Relaxed structures from a DFT study of the aqueous equilibrium [Bi(H2O)8]³⁺ + Br⁻ ⇌ [BiBr(H2O)7]²⁺ + H2O

They can include metastable forms and fragments. Learned potentials proposed many of the starting structures.

A dissolved species (1 Bi, 1 Br, 14 H and 7 O atoms, charge +2, singlet), relaxed in B3LYP-D4 in a continuum of water:
23
pbc="F F F"
Bi -0.221 -0.296 -0.042
Br -1.895 -2.512 -0.259
O 0.816 -1.126 2.103
O 2.349 0.509 -0.082
O -1.641 0.509 1.897
O 1.452 -2.076 -0.756
O 0.255 0.02 -2.48
O -0.201 2.389 -0.054
O -2.266 0.76 -1.134
H 1.415 -1.877 1.948
H -1.814 -0.158 2.583
H -2.211 1.711 -0.935
H -0.561 0.102 -3.003
H 2.326 -1.702 -0.548
H 2.562 0.975 0.742
H -0.122 2.714 0.858
H 2.479 1.17 -0.782
H 1.405 -2.922 -0.281
H -2.517 0.803 1.597
H 0.184 -1.432 2.775
H 0.733 -0.738 -2.856
H 0.598 2.711 -0.503
H -3.125 0.466 -0.788

A dissolved species (1 Bi, 1 Br, 12 H and 6 O atoms, charge +2, singlet), relaxed in B3LYP-D4 in a continuum of water:
20
pbc="F F F"
Bi 0.164 -0.013 0.257
Br 2.114 -0.563 2.105
O 1.6 1.489 -1.147
O 0.149 2.326 1.235
O -0.744 -2.338 0.454
O -1.249 -0.094 -1.969
O 1.437 -1.548 -1.26
O -1.638 -0.001 2.035
H -0.28 2.387 2.106
H -0.111 -3.003 0.135
H -2.104 0.852 2.074
H 1.053 -1.524 -2.154
H -1.298 0.786 -2.378
H 2.334 1.023 -1.583
H -0.332 2.953 0.667
H 2.01 2.215 -0.647
H -0.979 -2.61 1.357
H -2.173 -0.342 -1.796
H -2.33 -0.667 1.885
H 2.377 -1.329 -1.377

A dissolved species (1 Bi, 1 Br, 10 H and 5 O atoms, charge +2, singlet), relaxed in B3LYP-D4 in a continuum of water:
17
pbc="F F F"
Bi -0.117 0.122 -0.033
Br 2.095 -0.959 0.981
O -1.2 -0.6 2.11
O 1.331 1.952 -0.957
O 0.018 1.968 1.643
O 0.806 -0.608 -2.255
O -0.974 -2.2 -0.429
H -1.156 -2.373 -1.369
H 0.838 -1.572 -2.383
H 0.815 2.522 1.586
H 1.672 1.741 -1.843
H -1.287 -1.565 2.204
H -2.105 -0.252 2.182
H -0.034 1.673 2.569
H 0.849 2.791 -1.056
H -1.813 -2.368 0.034
H 0.262 -0.27 -2.987

A dissolved species (1 Bi, 1 Br, 14 H and 7 O atoms, charge +2, singlet), relaxed in B3LYP-D4 in a continuum of water:
23
pbc="F F F"
Bi -0.184 -0.316 0.026
Br -1.886 -2.521 -0.107
O 0.881 -1.102 2.157
O 2.36 0.501 -0.123
O -1.675 0.347 1.995
O 1.474 -2.135 -0.58
O 0.242 -0.041 -2.431
O -0.172 2.344 0.286
O -2.218 0.729 -1.123
H 1.346 -1.95 2.05
H -2.519 -0.133 2.046
H -2.312 1.653 -0.834
H -0.592 0.04 -2.924
H 1.241 -2.673 -1.355
H 2.693 0.704 0.767
H 0.421 2.595 1.013
H 2.407 1.344 -0.603
H 2.298 -1.674 -0.816
H -1.922 1.284 1.913
H 0.236 -1.241 2.871
H 0.71 -0.799 -2.821
H 0.232 2.739 -0.504
H -3.064 0.305 -0.904

A dissolved species with 12 outer waters (1 Bi, 1 Br, 38 H and 19 O atoms, charge +2, singlet), relaxed in B3LYP-D4 in a continuum of water:
59
pbc="F F F"
Bi -0.03 -0.457 0.116
Br -2.272 -2.272 0.741
O 1.148 -1.066 2.217
O 2.455 -0.071 -0.582
O -1.537 0.583 2.046
O 0.846 -2.849 -0.284
O 0.204 -0.822 -2.397
O 0.578 1.99 0.601
O -1.726 0.984 -1.112
H 1.118 -2.047 2.394
H -2.305 -0.011 2.105
H -2.043 1.701 -0.512
H -0.566 -1.321 -2.785
H 0.189 -3.362 -0.834
H 3.003 0.013 0.239
H 1.144 2.079 1.419
H 2.47 0.817 -1.015
H 1.637 -2.788 -0.867
H -1.88 1.456 1.72
H 0.805 -0.593 3.019
H 1.002 -1.367 -2.566
H 1.142 2.294 -0.151
H -2.519 0.476 -1.41
O -3.137 5.322 1.353
H -3.011 5.987 0.657
H -2.789 5.742 2.156
O -0.021 1.79 -3.249
H -0.744 1.851 -2.593
H 0.192 0.833 -3.182
O 3.606 0.036 1.871
H 4.406 -0.438 2.14
H 2.839 -0.527 2.135
O 0.189 0.592 4.115
H -0.13 0.373 5.003
H -0.606 0.683 3.536
O -1.93 -2.16 -3.335
H -2.094 -2.194 -4.29
H -2.692 -1.678 -2.934
O -3.721 -0.745 -1.83
H -3.708 -1.28 -1.011
H -4.652 -0.53 -1.998
O 1.209 -3.733 2.268
H 0.413 -4.181 2.594
H 1.067 -3.621 1.297
O 2.083 2.2 2.832
H 2.782 1.551 2.609
H 1.489 1.715 3.444
O 2.66 -2.164 -2.219
H 3.457 -2.439 -2.695
H 2.89 -1.363 -1.69
O -0.8 -4.244 -1.902
H -1.492 -4.672 -1.376
H -1.274 -3.565 -2.436
O -1.997 2.892 0.79
H -2.363 3.786 0.991
H -1.019 2.957 0.747
O 2.057 2.41 -1.644
H 1.345 2.31 -2.331
H 2.634 3.136 -1.924

A dissolved species with 12 outer waters (1 Br, 24 H and 12 O atoms, charge -1, singlet), relaxed in B3LYP-D4 in a continuum of water:
37
pbc="F F F"
Br -1.135 -1.564 2.662
O -2.413 -2.503 -0.341
H -1.712 -3.101 -0.702
H -2.101 -2.285 0.563
O 1.543 0.469 2.172
H 1.146 1.308 1.828
H 0.772 -0.089 2.403
O 3.985 1.374 -0.972
H 3.52 0.564 -0.648
H 4.496 1.692 -0.212
O -4.355 2.365 1.71
H -4.148 3.302 1.843
H -3.502 1.959 1.424
O -1.983 1.196 0.906
H -2.068 0.809 0
H -1.764 0.425 1.472
O 1.243 -3.098 0.752
H 0.574 -2.716 1.358
H 1.711 -2.307 0.391
O -2.078 -0.103 -1.507
H -2.759 0.065 -2.175
H -2.254 -1.019 -1.152
O 0.351 2.694 1.066
H -0.507 2.226 0.938
H 0.761 2.744 0.174
O -0.319 -4.029 -1.277
H -0.429 -4.985 -1.164
H 0.301 -3.751 -0.553
O 2.364 -0.719 -0.154
H 2.074 -0.273 0.682
H 1.68 -0.467 -0.825
O 0.622 0.153 -2.095
H 0.844 1.1 -1.969
H -0.343 0.078 -1.915
O 1.625 2.682 -1.419
H 2.544 2.336 -1.28
H 1.714 3.465 -1.983

A dissolved species (1 Bi, 1 Br, 14 H and 7 O atoms, charge +2, singlet), relaxed in B3LYP-D4 in a continuum of water:
23
pbc="F F F"
Bi 0.2 0.07 -0.431
Br 1.908 0.603 -2.569
O -0.236 2.561 -0.73
O -1.673 1.15 1.194
O -0.703 -1.72 1.299
O 2.136 -1.478 0.162
O -0.202 -2.095 -1.693
O -1.886 0.3 -1.817
O 1.641 1.279 1.244
H 0.559 -2.689 -1.579
H 1.157 1.984 1.706
H -0.74 -1.354 2.198
H 0.548 3.122 -0.617
H -1.856 -0.213 -2.642
H -1.447 1.002 2.127
H 3.017 -1.084 0.042
H 1.97 0.686 1.94
H -0.14 -2.508 1.368
H -2.043 1.221 -2.088
H -0.956 -2.576 -1.309
H -0.82 2.766 0.022
H -2.532 0.714 1.073
H 2.099 -1.74 1.098

A dissolved species (1 Bi, 1 Br, 12 H and 6 O atoms, charge +2, singlet), relaxed in B3LYP-D4 in a continuum of water:
20
pbc="F F F"
Bi -0.11 -0.201 -0.131
Br -0.809 -2.791 -0.69
O -2.09 0.037 1.379
O 0.756 1.886 1.235
O 2.334 -0.74 -0.221
O -2.047 0.66 -1.518
O 0.64 0.137 -2.556
O 0.577 -1.132 2.075
H 1.625 2.177 0.913
H -1.83 0.329 2.269
H -1.868 0.554 -2.468
H 2.609 -1.415 0.423
H 0.786 -0.678 -3.067
H 0.938 -0.419 2.632
H -2.905 0.23 -1.361
H -0.155 -1.512 2.591
H -2.736 0.693 1.066
H 1.492 0.605 -2.585
H 0.171 2.651 1.103
H 2.622 -1.07 -1.089

A dissolved species (1 Bi, 1 Br, 10 H and 5 O atoms, charge +2, singlet), relaxed in B3LYP-D4 in a continuum of water:
17
pbc="F F F"
Bi -0.078 0.045 0.06
Br 1.928 -1.088 -1.268
O 1.075 -0.81 2.115
O -0.004 1.847 -1.689
O -0.91 -2.283 0.498
O -1.531 -0.659 -1.869
O 1.565 1.789 0.801
H 0.712 2.49 -1.544
H 0.917 -1.757 2.276
H -2.472 -0.655 -1.625
H 2.112 1.502 1.553
H -1.516 -2.314 1.259
H -0.825 2.369 -1.697
H -1.459 -0.063 -2.635
H -1.408 -2.661 -0.247
H 0.77 -0.355 2.918
H 1.123 2.604 1.095

A dissolved species (1 Bi, 1 Br, 14 H and 7 O atoms, charge +2, singlet), relaxed in B3LYP-D4 in a continuum of water:
23
pbc="F F F"
Bi -0.401 0.052 0.084
Br -2.951 0.644 1.043
O 1.361 0.298 -1.879
O -1.566 -0.55 -2.091
O 0.708 1.874 1.405
O -0.26 -0.861 2.463
O -0.877 -2.419 0.019
O -0.812 2.201 -1.2
O 2.007 -0.92 0.874
H 2.066 -0.355 -1.738
H 0.946 0.042 -2.719
H -2.306 -1.171 -1.989
H -1.946 0.238 -2.515
H 0.709 1.702 2.362
H 0.29 2.745 1.295
H -0.544 -0.249 3.162
H 0.698 -0.987 2.59
H -0.487 -2.86 -0.755
H -0.51 -2.877 0.794
H -1.108 2.949 -0.654
H 0.01 2.502 -1.623
H 2.721 -0.284 0.703
H 2.251 -1.713 0.37

A dissolved species with 12 outer waters (1 Bi, 1 Br, 38 H and 19 O atoms, charge +2, singlet), relaxed in B3LYP-D4 in a continuum of water:
59
pbc="F F F"
Bi -0.629 0 0.07
Br -3.298 0.791 1.186
O 0.85 -0.405 -1.8
O -2.079 -1.094 -1.683
O 0.29 2.259 1.007
O -0.567 -0.44 2.729
O -0.916 -2.384 0.53
O -1.164 1.933 -1.527
O 1.812 -0.217 0.932
H 1.245 -1.323 -1.8
H 0.547 -0.203 -2.724
H -2.948 -1.407 -1.315
H -2.301 -0.484 -2.432
H 0.591 2.155 1.939
H -0.395 2.963 0.968
H -1.446 -0.235 3.086
H 0.056 0.23 3.111
H -0.821 -2.971 -0.256
H -0.373 -2.752 1.267
H -1.473 2.697 -0.988
H -0.343 2.248 -1.993
H 2.331 0.357 0.333
H 2.183 -1.132 0.865
O 1.404 1.279 3.263
H 1.935 0.735 2.649
H 1.957 1.477 4.057
O 0.518 -2.948 2.776
H 0.148 -2.066 3.017
H 0.183 -3.582 3.428
O 1.838 -2.89 -1.734
H 2.08 -2.989 -0.786
H 0.961 -3.319 -1.827
O -0.846 -3.543 -1.944
H -1.427 -4.275 -2.199
H -1.343 -2.713 -2.127
O -4.42 -1.845 -0.568
H -4.369 -1.198 0.163
H -4.37 -2.713 -0.136
O 2.554 -2.83 0.957
H 3.43 -3.092 1.28
H 1.92 -3.026 1.685
O 1.103 2.671 -2.822
H 1.191 3.604 -3.07
H 1.753 2.519 -2.092
O -2.465 0.781 -3.59
H -2.192 1.424 -2.893
H -3.321 1.078 -3.934
O 2.538 2.109 -0.56
H 1.777 2.342 0.025
H 3.267 2.684 -0.282
O -1.891 3.808 0.366
H -2.679 3.426 0.79
H -2.064 4.759 0.28
O 2.832 1.886 5.52
H 3.186 1.107 5.977
H 3.608 2.447 5.36
O 0.227 0.444 -4.289
H -0.746 0.552 -4.264
H 0.573 1.309 -3.983

A dissolved species with 12 outer waters (1 Bi, 1 Br, 34 H and 17 O atoms, charge +2, singlet), relaxed in B3LYP-D4 in a continuum of water:
53
pbc="F F F"
Bi 1.006 -0.681 -0.409
Br 3.487 -1.708 -0.655
O 1.063 -1.477 1.967
O 1.235 1.124 -2.119
O -1.06 -2.319 -0.101
O 0.648 -1.931 -2.509
O 2.14 1.154 0.789
H 2.033 1.687 -1.915
H 0.667 -2.39 2.009
H -0.32 -1.882 -2.71
H 2.739 0.981 1.575
H -1.689 -1.792 0.459
H 0.438 1.69 -1.924
H 1.101 -1.472 -3.265
H -1.503 -2.375 -0.977
H 0.428 -0.859 2.417
H 1.421 1.77 1.09
O -0.065 2.582 1.329
H -0.454 2.607 0.416
H -0.079 3.492 1.662
O -0.955 2.402 -1.244
H -1.31 3.194 -1.676
H -1.683 1.72 -1.274
O -2.82 0.472 -1.253
H -3.714 0.849 -1.438
H -2.85 0.129 -0.33
O 3.873 0.809 2.769
H 3.766 -0.114 3.116
H 3.692 1.389 3.524
O -0.702 0.393 2.841
H -0.491 1.243 2.38
H -0.84 0.617 3.774
O 0.071 -3.967 1.732
H -0.564 -4.294 2.387
H -0.474 -3.609 0.994
O -5.253 1.572 -1.891
H -5.432 2.401 -1.417
H -6.017 1.009 -1.691
O -2.668 -0.646 1.284
H -3.444 -0.945 1.781
H -2.048 -0.245 1.945
O 1.856 -0.362 -4.348
H 1.615 0.354 -3.718
H 1.34 -0.186 -5.15
O 3.434 2.415 -1.276
H 3.384 3.381 -1.22
H 3.126 2.084 -0.4
O -2.052 -1.751 -2.611
H -2.423 -0.913 -2.229
H -2.73 -2.127 -3.191
O 3.389 -1.781 3.417
H 2.526 -1.733 2.942
H 3.161 -1.962 4.342
